At the RPBE on r2SCAN geometries level, an extra Mo atom in amorphous W2C (relaxed from the largest voids, mean over sites) (remark: not checked against measurements; a learned potential made the glass) shows a heat of solution relative to bulk Mo of 0.77 eV.

According to r2SCAN+rVV10 on r2SCAN geometries, interstitial Ru in amorphous GeSe₂ (net charge 0, mean of per-cell minimum-energy sites) (remark: not checked against measurements; a learned potential made the glass; the guest binds to a flaw of the glass in some cells) has a heat of solution relative to bulk Ru of -0.31 eV and an E_sol vs. isolated Ru atom of -6.98 eV.

At the r2SCAN+rVV10 level, one NH3 molecule in hydrogen-free silicon oxycarbide glass with 9 atomic percent carbon (simulated as Si₄₂C₁₀O₆₄) (lowest-energy site in one cell, centered 2.19 Å from the nearest atom of the pristine glass, shortest contact N–Si 1.98 Å) (remark: not checked against measurements; the glass is a bond-switching model; for the intact gas, which may also react with the glass) shows an insertion energy (from the gas phase, negative when bound) of -0.88 eV and a zero-point correction to the dissolution energy of 0.16 eV.

At the PBEsol on r2SCAN geometries level, substitutional Al on the Ti site in TiSi₂ (titanium disilicide) (Fddd, no. 70) (rich limits from the elemental reference phases or the onset of spontaneous vacancy formation, neglecting secondary compound phases) (remark: not checked against measurements) shows an E_sol(Al), Ti-rich, μ_Al = E_bulk(Al) of 3.05 eV and an E_sol(Al), Si-rich, μ_Al = E_bulk(Al) of 1.04 eV.

At the r2SCAN level, substitutional Ru on the N site in Nb₄N₃ (I4/mmm, no. 139) (lowest-energy inequivalent site, rich limits bounded by the elemental phases or spontaneous vacancy formation, competing compounds not considered) (remark: not checked against measurements) shows an E_sol(Ru), Nb-rich, μ_Ru = E_bulk(Ru) of 4.86 eV and an E_sol(Ru), N-rich, μ_Ru = E_bulk(Ru) of 7.03 eV.

At the RPBE on r2SCAN geometries level, Si on Ni's site in NiAl (Pm-3m) (remark: not checked against measurements) shows an E_sol(Si), μ_Si = E_bulk(Si), μ_Ni = E_bulk(Ni) of 1.98 eV.

At the r2SCAN+rVV10 on rescaled r2SCAN geometries level, boron trapped by the aluminum vacancy in RuAl (ruthenium aluminide) (Pm-3m, no. 221) (B with 8 Ru and 6 Al neighbors, incl. vacancy formation, μ_B from α-rhombohedral B, μ_Al from pure Al) (remark: not checked against measurements) shows a solution energy E_sol excluding zero-point energy of 2.19 eV.

At the r2SCAN level, interstitial Co in amorphous Si₂N₂O (net charge 0, mean of per-cell minimum-energy sites) (remark: not checked against measurements; a learned potential made the glass; the guest binds to a flaw of the glass in some cells; the glass settled further in some cells) shows a heat of solution relative to bulk Co of 1.73 eV and an E_sol vs. isolated Co atom of -2.90 eV.

At the r2SCAN+rVV10 level, one He atom in amorphous Al2SiO5 (at one cell's lowest site, centred 2.5 Å from the nearest atom of the undisturbed glass, closest contact He to O 2.65 Å) (remark: not checked against measurements; a learned potential made the glass; bonds of the glass change; counted from a lower form of the glass) shows an insertion energy (from the gas phase, negative when bound) of 0.05 eV and a zero-point correction to the dissolution energy of 0.04 eV.

According to PBE0-D3(BJ) on r2SCAN+rVV10 geometries, one H2O molecule in porous organosilicate glass (SiCOH) with a CH3:Si ratio of 2:3 (Si₂₇C₁₈O₄₅H₅₄ model) (lowest-energy site in one cell, centered 2.69 Å from the nearest atom of the pristine glass, shortest contact H–O 1.99 Å) (remark: not checked against measurements; the glass is a bond-switching model) has an insertion energy (from the gas phase, negative when bound) of -0.39 eV.

At the r2SCAN on r2SCAN+rVV10 geometries level, one Ar atom in low-density a-SiO₂ (lowest-energy site in one cell, centered 3.35 Å from the nearest atom of the pristine glass, shortest contact Ar–O 3.36 Å) (remark: not checked against measurements; the glass is a bond-switching model) shows an insertion energy (from the gas phase, negative when bound) of -0.07 eV.

At the DD-PBE0 on r2SCAN geometries level, an interstitial Rb impurity in hydrogenated silicon carbonitride dielectric (amorphous SiCN:H, [H] = 39 at.%) (defect charge +1, EF at mid-gap, mean over cells (lowest-energy site in each)) (remark: not checked against measurements; the glass is a bond-switching model; the glass settled further in some cells) shows an E_sol vs. isolated Rb atom of -1.47 eV.